Calculated properties

1. Zr4TeSe3 (I4mm, tetragonal): SevenNet-l3i5 (machine-learned potential) volume 24.2 Å³ per atom
2. Ga2Al2N3P (P3m1, trigonal), under biaxial strain of +0.8% in the (0001) plane: PET-OMat-S (machine-learned potential) (remark: without LO-TO splitting) top optical phonon 706 cm⁻¹